Computed values

[HSEsol] Ruddlesden-Popper Sr2TiO4 [I4/mmm], (001) surface, 12.5 Å film: calculated direct gap Eg,dir = 3.603 eV
[DFT (r2SCAN)] AlAu2Mg [#139] (remark: doubtful: the cell and its end members may not have kept one structure): excess enthalpy over a mechanical mixture of I4/mmm Mg3Al and I4/mmm Au3Al = -370.4 meV atom⁻¹